According to PBEsol, Ir2Rh3 in P21/m has a lowest optical phonon at the zone centre (negative if imaginary) of 129.5 cm⁻¹.
According to PBEsol+DMFT, LiCrGe2O6 in C2/c has a largest lasting moment of a d shell in the paramagnet of 2.925 μB and a largest instantaneous moment of a d shell of 3.059 μB.
At the HSE06 level, a substitutional arsenic impurity at the tellurium site in Hg3Se2Te in Cc (1 in 6) (remark: doubtful: it includes the strain energy of another functional's geometry) shows a substitution energy of 1.40 eV.
According to r2SCAN, CoFe3Ni in P4mm (remark: doubtful: it includes the strain energy of another functional's geometry) has a formation energy of 0.01 eV per atom.
At the r2SCAN level, FeMg2O4 in I41/amd (remark: doubtful: it relaxed to a cell whose proportions differ from the given one's by over 8%) shows a density of states within about 0.4 eV of the Fermi level of 0.199 states/eV per atom, a spin polarisation near the Fermi level of 99.94 % and a largest spin moment on one atom of 3.209 μB.
At the SG4 level, a neutral vacancy on the nitrogen sublattice (2-fold site) in Al2In4N3P3 in Cm (36-atom cell, from the pure elements) (remark: doubtful: it includes the strain energy of another functional's geometry) shows a formation energy of 2.06 eV.
At the PBEsol level, a substitutional iron impurity at the palladium site (next to 4 Mn and 8 Pt) in MnPd3Pt4 in C2/m (1 in 12) shows a density of states within about 0.4 eV of the Fermi level of 1.157 states/eV per atom, a spin polarisation near the Fermi level of 17.09 %, a net spin moment of the cell of 21.1 μB and a largest spin moment on one atom of 3.601 μB.
At the AM05 level, a substitutional arsenic impurity at the selenium site in AgLaSSe2Sr in Cmcm (1 in 12) (remark: doubtful) shows a net spin moment of the cell of 0.325 μB and a largest spin moment on one atom of 0.168 μB.
At the PBEsol level, the Ga2PSb (11-20) surface in P3m1 (6.1 Å film) shows an ionization energy of 5.07 eV.
At the PBEsol+DMFT level, a substitutional iron impurity at the platinum site (site 2 of 2) in AuPt3Zn4 in P4/mmm (1 in 12) shows a largest lasting moment of a d shell in the paramagnet of 2.073 μB and a largest instantaneous moment of a d shell of 2.347 μB.
According to PBEsol, CaCu4Mg2 in I4/mcm has a volume of 16.9 Å³ per atom.
According to HSEsol, a (010)-oriented film of Ba3Cu2O5 (about 8 Å thick (on the ordered crystal's own axes), with Sr for the outermost Ba) has a largest spin moment on one atom of 0.403 μB.
At the r2SCAN level, Si substituting for Al (8-fold site) in HfNi4Al3 in R-3m (1 in 12) shows a lattice constant a of 4.122 Å, a lattice constant c of 20.86 Å, a mean distance from the doped site to its 8 nearest neighbours of 2.408 Å and a change in volume per atom of -0.301 %.
According to r2SCAN, a neutral vacancy on the indium sublattice (4-fold site) in a sheet of In2S5Zn2 (36-atom cell) (remark: doubtful: the moment doesn't fit the electron count, so bands are partly filled on this k-mesh) has a net spin moment of the cell of 2.558 μB and a largest spin moment on one atom of 0.197 μB.
At the MACE-MPA-0+D3(BJ) (machine-learned potential) level, AgAuIn2Mg2Te6 in P1 shows a formation energy of -0.36 eV per atom.
According to r2SCAN, a substitutional sulfur impurity at the selenium site (3-fold site) in ScSe5 in Cmcm (1 in 30) (remark: doubtful: the cells may differ in a second way, such as a distortion that only some of them made, so their differences needn't come from the stated change) has a density of states within about 0.4 eV of the Fermi level of 0.438 states/eV per atom.